PET-OMat-S (machine-learned potential) gives Au5Bi [R32] a C44 of 26.38 GPa.
MACE-MPA-0 (machine-learned potential) predicts that InGa6As7 [R3m] (at 6 GPa) has an average volume per atom of 23 A^3/atom.
DFT (LDA) gives LaAuO$_2$ [P-6m2, #187] a DOS at E$_F$ of 0.297 states/eV per atom and a mean Fermi speed of 3.238 10⁵ m/s.
DFT-r2SCAN predicts that Zr$_4$WC$_5$ [R-3m, #166] (+2% biaxial strain in the (0001) plane, other dimensions held) has an electronic DOS in a window of about ±0.2 eV centered on the Fermi energy of 0.216 states/eV per atom, a ΔE vs. the undeformed cell of 17.97 meV/atom and a mean biaxial stress (tension positive) of 11.28 GPa.